Simulation summary

Compound; Symmetry; Case; Theory; Result
AlB; R3m; -; DFT (r2SCAN); "√⟨v_F²⟩ 13.54 10⁵ m/s; a-axis plasma energy ħω_p 7.98 eV; ωp (E ∥ b) 7.98 eV; c-axis plasma frequency 9.28 eV"
monoclinic Ca2Pd2Cd; C2/c; (11-1)-oriented surface; DFT (r2SCAN); work function 3.14 eV
orthorhombic AuGeTe; Pmn21; -; DFT (LDA); mean atomic volume 24.1 Å³/atom
monoclinic Lu2O3; C2/m; -; G₀W₀@r2SCAN (with r2SCAN's spin-orbit coupling added); "theoretical minimum direct band gap (G0W0+SOC) 6.23 eV; theoretical direct QP gap minus fundamental QP gap (G_0W_0, SOC included) 0.02 eV"
monoclinic Ag2CdSnSeS3; Cm; (001)-oriented surface; r2SCAN+rVV10; surface energy σ 0.38 J m⁻²
triclinic Hf3SnO8; P-1; -; DFT (r2SCAN); bulk elastic modulus 202 GPa
double perovskite LiLa2IrO6; -; -; DFT (r2SCAN); E_form -2.58 eV atom⁻¹
LN-type zinc metastannate; -; -; DFT (r2SCAN); "shear modulus μ 85 GPa; E 221.4 GPa"